Simulation summary

α-cristobalite SiO2(101) with 4.9 single silanols per nm², C atom (in C4H11NSi; bonded to 2 H and Si) of the adsorbed product of the step O-SiMe2(NMe2)* + H → O-SiMe(NMe2)(CH2)* + H2 (earlier: SiMe2(NMe2)2 binds at O-H and loses NMe2 as HNMe2), coverage 0.61 per nm² by HSE06 ΔSCF on r2SCAN+rVV10 geometries (remark: not checked against measurements; the product may have lower forms; less sure, as electrons probably drifted into a level that the hole pulls down; about the mean of a spin-split line) -> ΔEb(C 1s) vs. C bound to 3 H and one Si in gaseous (CH3)2Si[N(CH3)2]2 1.36 eV
clean Mo(110) surface, C atom (bonded to 3 H and N; one of 8 alike) of intact adsorbed Ti(NMe2)4, 0.89 nm⁻² coverage by r2SCAN ΔSCF on r2SCAN+rVV10 geometries (remark: not checked against measurements; the hole is probably overscreened in this small cell; a charge-transfer final state, so the main line may lie higher) -> C 1s core-electron binding energy shift (ΔCEBE) referenced to C attached to 3 H and one N in gaseous Ti(N(CH3)2)4 after addition of the work function of the surface without adsorbates 0.04 eV, final-state (screening) part of the C 1s shift (relative to C bonded to 3 H and N in gaseous Ti(NMe2)4, after adding the adsorbate-free surface's work function) -1.60 eV
bare W(110), C atom (in C8H8O2Ru; bonded to 2 H and 2 C; one of 2 alike) of reacted tricarbonyl(1,3-cyclohexadiene)ruthenium (split into C8H8O2Ru (on W) and CO (on W)), coverage 0.88 per nm² by r2SCAN ΔSCF on r2SCAN+rVV10 geometries (remark: not checked against measurements; other products may be lower; a charge-transfer final state, so the main line may lie higher) -> core-level C 1s binding-energy shift (relative to C bonded to 2 H and 2 C in gaseous Ru(chd)(CO)3, after adding the adsorbate-free surface's work function) -1.18 eV, final-state (screening) part of the C 1s shift (relative to C bonded to 2 H and 2 C in gaseous Ru(chd)(CO)3, after adding the adsorbate-free surface's work function) -1.60 eV
hydroxylated α-Al2O3 (0001) facet with bridge-bonded OH at a surface concentration of 15.3/nm², C atom (bonded to 3 H and C; one of 4 alike) of intact adsorbed Zr(NEtMe)4, 0.73 nm⁻² coverage by r2SCAN ΔSCF on r2SCAN+rVV10 geometries (remark: not checked against measurements) -> core-level C 1s binding-energy shift (relative to C bonded to 3 H and C in gaseous Zr(NEtMe)4) -1.09 eV, initial-state part of the C 1s shift (relative to C bonded to 3 H and C in gaseous Zr(NEtMe)4) -0.27 eV, final-state (screening) part of the C 1s shift (relative to C bonded to 3 H and C in gaseous Zr(NEtMe)4) -0.82 eV
clean Rh(111) surface, C atom (bonded to 2 O and C) of intact adsorbed acetic acid, 1.01 nm⁻² coverage by PBEsol ΔSCF on r2SCAN+rVV10 geometries (remark: not checked against measurements) -> binding-energy shift ΔEB of the C 1s level from that of C bound to 2 O and one C in gaseous AcOH after addition of the adsorbate-free surface's work function φ -2.31 eV
beta-Si3N4 (space group P6_3/m, No. 176), nearest-neighbor C_N–H_i pair, charge 0, on the N site with 3 Si at 1.73 to 1.74 Å, atom: C with 1 H at 1.11 Å and 3 Si at 1.82 Å, part of the defect by PBEsol ΔSCF on r2SCAN geometries (remark: such values missed their lab check) -> C 1s BE shift referenced to the carbon-on-silicon defect with charge 0 -6.03 eV
clean Ir(111) surface, C atom (bonded to 2 H and 2 C) of intact adsorbed CpH, 0.98 nm⁻² coverage by PBEsol ΔSCF on r2SCAN+rVV10 geometries (remark: not checked against measurements) -> core-level C 1s binding-energy shift (relative to C bonded to 2 H and 2 C in gaseous CpH, after adding the adsorbate-free surface's work function) -1.32 eV
bare monoclinic HfO2(-111), C atom (bonded to H and 2 C) of intact adsorbed hexafluoroacetylacetone (enol), coverage 0.76 per nm² by HSE06 ΔSCF on r2SCAN+rVV10 geometries (remark: not checked against measurements; at best metastable, as a reacted form is lower) -> C 1s core-level shift (CLS) referenced to C bonded to H and 2 C atoms in gas-phase hexafluoroacetylacetone (Hhfac) -2.07 eV
0.25 ML O(hcp)/Ru(0001)-(2×2), C atom (bonded to 3 H and Si; C-Si 1.86 Å; one of 4 alike) of intact adsorbed SiMe3(NHSiMe3), 0.99 nm⁻² coverage by RPBE ΔSCF on r2SCAN+rVV10 geometries (remark: not checked against measurements; the hole is probably overscreened in this small cell) -> core-level C 1s binding-energy shift (relative to C bonded to 3 H and Si in gaseous SiMe3(NHSiMe3), after adding the adsorbate-free surface's work function) -0.23 eV
Si(100)-p(2×2) (clean, buckled dimers), C atom (in C4H10N; bonded to 3 H and C; one of 2 alike) of reacted SiH3(NEt2) (split into SiH3 (on Si) and C4H10N (on Si)), 0.85 nm⁻² coverage by HSE06 ΔSCF on r2SCAN+rVV10 geometries (remark: not checked against measurements; other products may be lower) -> core-level C 1s binding-energy shift (relative to C bonded to 3 H and C in gaseous SiH3(NEt2)) -0.88 eV
bare (-111) surface of monoclinic ZrO2, C atom (in C3H8N; bonded to 3 H and N) of the adsorbed product of the step Hf(NEtMe)4 → Hf(NEtMe)3* + NEtMe*, 0.75 nm⁻² coverage by r2SCAN ΔSCF on r2SCAN+rVV10 geometries (remark: not checked against measurements; the product may have lower forms) -> C 1s core-electron binding energy (CEBE) relative to that of C with 3 H and one N as bonded neighbors in the free TEMAH molecule -0.68 eV, initial-state contribution to the C 1s core-level shift relative to C bonded to 3 H and N in gas-phase Hf(NEtMe)4 0.47 eV, screening contribution to the C 1s binding energy shift with respect to C bound to 3 H and N in gaseous TEMAH -1.15 eV
OH-terminated 4H-SiC(0001) (one OH per surface Si atom), C atom (bonded to 3 H and O; one of 4 alike) of intact adsorbed Hf(OMe)4, 1.02 nm⁻² coverage by HSE06 ΔSCF on r2SCAN+rVV10 geometries (remark: not checked against measurements; an idealized termination) -> C 1s ΔBE vs. C bonded to 3 H and O in Hf(OMe)4 gas -1.43 eV